Calculated properties

[PW91] stishovite (SiO2) (P42/mnm), (001) surface, 5.4 Å film: ionisation energy = 7.60 eV [lab value: SiO2 (amorphous): ionisation energy 9.4 eV]
[PBE0@PBE] antimony telluride (Pnma), free-standing 2D crystal, 2-layer-thick film: ionisation energy = 5.08 eV
[HSE06@PBE] anatase-type zirconia (I4₁/amd), (100)-oriented surface, thickness t = 4.0 Å: ionisation energy = 8.33 eV
[PBEsol] Sc₂AlN₃ (Cmc2₁), (100)-oriented surface, thickness t = 5.3 Å: ionisation energy = 2.90 eV
[PBEsol] molybdenum trioxide, free-standing 2D crystal: ionisation energy = 8.53 eV
[HSE06] arsenic, free-standing 2D crystal: ionisation energy = 4.79 eV
[revPBE] GaAl₂P₃ (P3m1), (11-20)-oriented surface, thickness t = 7.7 Å: ionisation energy = 5.49 eV
[PBE] wurtzite GaAs (P63mc), (10-10) surface, 17.5 Å film: ionisation energy = 4.84 eV [lab value: GaAs (F-43m): ionisation energy 5.5 eV (photoemission threshold)]
[r2SCAN] GeBiSbTe₄ (R3m), free-standing 2D crystal, 2-layer-thick film (remark: doubtful): ionisation energy = 4.83 eV
[PBE] CdZnSSe (P3m1), (11-20)-oriented surface, thickness t = 4.1 Å: ionisation energy = 6.12 eV
[HSE06] CsCd4P3 (R-3m), (11-20) surface, 10.9 Å film: ionisation energy = 4.27 eV
[HSE06@PBE] ferroelectric LiNbO3 (R3c), (11-20) surface, 7.8 Å film: ionisation energy = 8.36 eV
[PBE] YNbN2S (P-6m2), (11-20) surface, 7.3 Å film: ionisation energy = 5.55 eV
[r2SCAN] hexagonal barium chloride, (10-10)-oriented surface, thickness t = 20.7 Å: ionisation energy = 7.19 eV
[HSEsol] Hf₂ZrS₆, neutral sulfur vacancy defect (next to 2 Hf and 1 Zr) in a sheet, 27-atom host supercell (remark: doubtful): ionisation energy = 5.11 eV
[WC] MgHgS2 (R3m), (11-20) surface, 8.1 Å film: ionisation energy = 6.04 eV